Simulation summary

| Compound | Symmetry | System | Functional | Remark | Result |
|---|---|---|---|---|---|
| monoclinic hafnium dioxide | - | complex of Nb at the Hf position and S at the O position, in its lowest form at each charge | DD-r2SCAN | not checked against measurements | Ω_rel at q = 0 1.7 Å³ |
| 4H-carborundum | - | complex of B at the Si position and interstitial C, in its lowest form at each charge | HSE06 hybrid DFT | not checked against measurements | trace of the relaxation volume tensor for q = -1, E_F at the VBM 2.0 Å³; ΔV_rel (q = -1, E_F = E_C) 1.6 Å³; dE_f/dε_∥ ((001) biaxial strain, tension positive, charge state -1, E_F = E_VBM) 26 meV/%; minimum ∂E_form/∂ε over orientations, uniaxial tension along [100] with lateral relaxation, charge state -1, Fermi level at E_v -56 meV/%; strain coefficient of the formation energy (tension positive) for uniaxial loading along [100] with free lateral relaxation, most positive over orientations, charge -1, Fermi level at E_V 143 meV/% |
| alpha-quartz silicon dioxide | P3₂21, No. 154 | complex of C at the O position and Mg at the Si position, in its lowest form at each charge | DD-r2SCAN | the spin is unsure; not checked against measurements | Ω_rel at q = 0 -5.4 Å³ |
| platinum | Fm3̄m, No. 225 | S interstitial defect, most stable site, S next to 4 Pt | r2SCAN meta-GGA | run without spin, though r2SCAN would give the crystal moments; rough, from a coarse k-mesh | V_rel 23.6 Å³ |